Computed values

GGA-PBEsol gives a (010)-oriented surface of La3Mn2N5 (Immm) (7.5 Å slab) (remark: not the ground state; doubtful) a maximum spin magnetic moment on a single atom of 2.477 μ_B.
GGA-PBEsol gives ClGdO (P4/nmm) a maximum spin magnetic moment on a single atom of 6.853 μ_B.
GAM predicts that a (11-20)-oriented surface of BaIrO6Sb (P312) (8.0 Å slab) has a maximum spin magnetic moment on a single atom of 0.545 μ_B.
GGA-PBEsol gives CaF6NiRb2 (Fm-3m) a maximum spin magnetic moment on a single atom of 1.686 μ_B.
HSE predicts that a (110)-oriented surface of NiO4V (C2/c) (4.5 Å slab) has a maximum spin magnetic moment on a single atom of 0.957 μ_B.
vdW-DF-C09 gives a W_V center (site 1 of 2) in Sb2Se4V (P-1) (1 in every 4 substituted) a maximum spin magnetic moment on a single atom of 2.566 μ_B.
AM05 predicts that a (010)-oriented surface of B2Ba2NiO6 (C2/m) (7.9 Å slab) has a maximum spin magnetic moment on a single atom of 1.581 μ_B.
HISS gives CuZnCr4S8 (I-4m2) a maximum spin magnetic moment on a single atom of 2.944 μ_B.